Computed values

Compound, Space group, System, lab value, Method, Remark, Electron effective mass [electron masses]
tetragonal ordered Ba0.5Sr0.5HfO3, P4/mmm, -, -, DFT-r2SCAN, -, 0.47
orthorhombic hafnium silicate (HfSiO4), Ima2, -, -, DFT-r2SCAN, -, 0.81
orthorhombic AlBN2, Pmc2_1, "ε_[100] = +2%, uniaxial", -, DFT-PBEsol, -, 0.68
trigonal ScGe2SbTe5, P3m1, "ε_[11-20] = +0.5%, uniaxial", -, rev-vdW-DF2, -, 0.21
gamma-magnesium hydride, Pbcn, +1% (001) biaxial strain, -, vdW-DF-cx, -, 0.51
orthorhombic Ag5PS4Cl2, Amm2, "ε_[001] = +1%, uniaxial", -, DFT-r2SCAN, -, 0.26
tetragonal BaAu2O4, I4_1/a, -, -, rSCAN, -, 1.91
3C-silicon carbide, -, -1.5% (111) biaxial strain, "unstrained SiC (3C, F-43m): electron mass = 0.32 m_e (conductivity)", DFT-PBE, -, 0.29
GeSi3O8, C2/m, -, -, PBE+D3(BJ), -, 0.44
hexagonal ScLu2AlO6, P-6m2, -, -, DFT-PBEsol, -, 0.87
alpha-chromia, -, +1% (10-10) biaxial strain, -, DFT-r2SCAN, doubtful, 2.40
trigonal Ca2PbCl6, P-3m1, -, -, DFT-PBEsol, -, 0.84
thorutite (thorium titanate), -, "[001] axis strained by +3%, remaining dimensions unchanged", -, LAK, doubtful, 2.11
tetragonal ordered Sn0.5Ge0.5O2, I4_1md, -1.5% (001) biaxial strain, -, DFT-PBEsol, -, 0.20
calcite-type strontium carbonate, -, "ε_[1-100] = -1.5%, uniaxial", -, DFT-r2SCAN, -, 0.70
monoclinic Ga7As3Sb4, Cm, -, -, DFT-r2SCAN, doubtful: the gap is so narrow that the bands may be inverted, 0.03
trigonal Cd2ZnSeTe2, P3m1, -0.75% (0001) biaxial strain, -, DFT-PBE, -, 0.05
Zr2SiN4, Pm, -, -, revTPSS, -, 0.94
berlinite AlPO4, P3221, at 10 GPa, -, RPBE, -, 0.48
tetragonal ordered Cd0.5Zn0.5Te, P-4m2, +2.4% (110) biaxial strain, -, DFT-PBEsol, -, 0.06
HgZn2S3, P3m1, -0.5% biaxial strain in the (0001) plane, -, DFT-r2SCAN, -, 0.15
tetragonal ordered Zr0.25Ti0.75O2, P-4m2, -3.6% (110) biaxial strain, -, DFT-r2SCAN, -, 0.69
tetragonal ordered Mg0.5Zn0.5Cl2, P-4m2, "ε_[110] = +2%, uniaxial", -, r2SCAN+D3(BJ), -, 0.45
H2GeMoO6, R-3, -, -, DFT-r2SCAN, -, 1.31
tetragonal KInTe2, I4/mcm, -, -, DFT-PBEsol, -, 0.29
monoclinic Li2ZrO3, C2/c, -, -, mBJ, -, 0.99
orthorhombic GeSc2Se2Te2, Imm2, -, -, rev-vdW-DF2, -, 0.43
C, Fd-3m, at 6 GPa, "C (diamond, Fd-3m) at ambient pressure: electron mass = 0.386 m_e (single crystal, conductivity, time-resolved cyclotron resonance)", DFT-PBEsol, -, 0.39
trigonal K2PtC2, P-3m1, "(0001) biaxial strain, ε∥ = +2%, ε⊥ = 0", -, DFT-PBEsol, doubtful: the differences between the cells may be largely numerical noise or rounding, 0.23
Ca2ZrHfO6, Fm-3m, on the lattice of Sr2ZrHfO6, -, mBJ, -, 0.66
trigonal Ge2Sc2Te5, P-3m1, -, -, rVV10, -, 0.52
orthorhombic ordered Mg0.25Zn0.75O, Amm2, "ε_[100] = -2%, uniaxial", -, DFT-PBEsol, -, 0.22